Calculated properties

According to PET-OMat-S (machine-learned potential), Au7Ga (Fm-3m, No. 225) has a V/N of 17.8 Å3/atom.
At the MS0 level, Ga2SeS3 (P1, No. 1) (remark: doubtful: it includes the strain energy of another functional's geometry) shows a mixing energy relative to GaSe2 and GaS2 in the P1 structure of -11.89 meV atom⁻¹.